First-principles data

Within HSE, Al2 Cu1 La2 Nd1 O9 (Imma) (remark: 4f levels left out) is found to have a theoretical band-gap energy of 2.2 eV. Within HSE, Bi10 Br10 O9 Pd1 (P-4) is found to have a theoretical band-gap energy of 1.4 eV. Within HSE, CaZr2O5 (calcium zirconium oxide) (Cmcm) is found to have a theoretical band-gap energy of 6.0 eV. Within HSE06 with spin-orbit coupling, BaMgSbF (P4/nmm) is found to have a theoretical band-gap energy of 1.5 eV. Within an optimally tuned hybrid with spin-orbit coupling, As7 Cs6 Rb1 S15 Si1 (P1) is found to have a theoretical band-gap energy of 3.4 eV. CaMg4Se4S (I4/m) was studied in HSE06 with spin-orbit coupling, where its theoretical band-gap energy equals 3.0 eV. Within r²SCAN+rVV10, Cu3S8 (copper sulfide) (R-3) is found to have a theoretical band-gap energy of 0.0 eV. Within r²SCAN+U+rVV10, Li2Ni5O6 (lithium nickel oxide) (P-3m1) is found to have a theoretical band-gap energy of 3.5 eV. Within HSE, Ag3CrF6 (silver chromium fluoride) (P21/c) is found to have a theoretical band-gap energy of 3.3 eV. Within r²SCAN, C1 Ge1 Sc2 (P63/mmc) is found to have a theoretical band-gap energy of 0.0 eV. Within r²SCAN+rVV10, LiSr4BiTe3 (Pnma) is found to have a theoretical band-gap energy of 1.6 eV. ZrGe7O16 (C2) was studied in GGA-PBEsol, where its theoretical band-gap energy equals 3.7 eV.